DFT results

## Mo1 N2 Ta3 [#156]
r2SCAN results
DOS near EF (about ±0.2 eV): 0.500 states/eV per atom

## CaV2O6 [P-31m]
PBEsol results
volume per atom: 11.6 Å^3/atom

## Mg2 Se4 Sn1 [#121]
evGW0@r²SCAN results
calculated Eg: 3.52 eV

## SrHg2Ga2 [P4/nmm], +1% biaxial strain in the (110) plane
PBEsol results
elastic strain energy: 1.369 meV per atom
half-trace of the in-plane stress tensor (compression negative): 0.999 GPa

## Lu2 S1 Se2 [#71], +2% uniaxial strain along [001], other dimensions held
SCAN results
calculated Eg: 1.32 eV

## As2 Ga2 N1 Sb1 [#156]
LDA results
remark: doubtful: it includes the strain energy of another functional's geometry
E_f: 0.08 eV atom⁻¹

## O9 Pb2 Sn1 Ti3 [#65]
PBEsol results
calculated Eg: 1.27 eV

## Co2PtAl4 [R3m], R3m order with 50% unlike pairs
PBEsol results
volume per atom: 13.6 Å^3/atom

## Al1 Ga1 Te2 [#187]
HSE06+D3 results
C33: 18.10 GPa
C44: 5.63 GPa
Voigt-Reuss-Hill Poisson ratio ν_VRH: 0.226

## As1 Sb1 Sc2 [#166]
AM05 results
DOS near EF (about ±0.4 eV): 0.213 states/eV per atom

## S3 Se1 Zr2 [#6]
PET-OMAD-S (machine-learned potential) results
remark: doubtful: it includes the strain energy of another functional's geometry
E_f: -1.53 eV atom⁻¹

## O6 Pd1 Sr2 Zr1 [#123], P4/mmm order with 33% unlike pairs
PBEsol+DMFT results
calculated Eg: 0.00 eV

## Ge1 In2 O5 Zn1 [#156]
SevenNet-0 (machine-learned potential) results
remark: doubtful: it includes the strain energy of another functional's geometry
E_f: -1.18 eV atom⁻¹

## Co1 Ir2 Y2 [#71]
PET-OMat-S (machine-learned potential) results
lowest ω_opt(Γ) (< 0 if imaginary): 78.21 cm^-1

## Cd3 Hg2 S3 Te2 [#119], -1.2% uniaxial strain along [001]
HSE06 results
mean lateral strain ε_lat: 0.481 %

## Cu1 In9 Ni5 [#157]
r²SCAN+rVV10 results
E_f: -0.21 eV atom⁻¹